First-principles data

Formula, System, Theory, Remark, Result
reaction Rh(cod)(Cp)* → Rh(cod)* + (Cp)* on Rh(111) precovered with 5.1 H per nm², "1.57 nm² cell, cod: 1,5-cyclooctadiene", rev-vdW-DF2, "this method missed its lab check on clean surfaces' barriers; the path may rise further; only an estimate, as no saddle converged", activation barrier relative to the adsorbed reactant 0.56 eV
"SiF(ads) layer on TiSi(210) (Si-term., b < c < a)", 0.97 nm² cell, rev-vdW-DF2, not checked against measurements; lies above a mixture of thinner and denser layers in rev-vdW-DF2, "average formation energy per adsorbate at a coverage of 4.1 nm⁻², relative to gas-phase HF, SiH₄ and H₂ -1.48 eV"
gaseous BHEt, name: ethylhydridoboron, ωB97X-D3(BJ), -, Hirshfeld charge of the boron atom 0.10 e; partial charge (Hirshfeld) of the lone H on central B -0.06 e; ethyl ligand charge (Hirshfeld) -0.05 e; Hirshfeld atomic spin population of boron 0.79; Hirshfeld ρs of the terminal H at the central B 0.07; Hirshfeld spin density on the ethyl group 0.15
a-SiBCN containing 8 at.% H (Si₂₈B₂₄N₅₄C₈H₁₀ cell), "reaction B-C + NH3 → B-NH2 + H-C of one molecule with one B-C bond, at one 1.55 Å bond picked as typical, with the attacked B bonded to 2 N and 1 C, and the leaving C to 2 B and 2 Si at angles of 99°, 111° and 118° to the bond", rev-vdW-DF2 on r2SCAN+rVV10 geometries, not checked against measurements; the glass is a bond-switching model; other bonds change too; this glass's gap and easiest reactions may be those of defects, energy of the pre-reaction complex relative to the gas-phase molecule and the bare glass -1.32 eV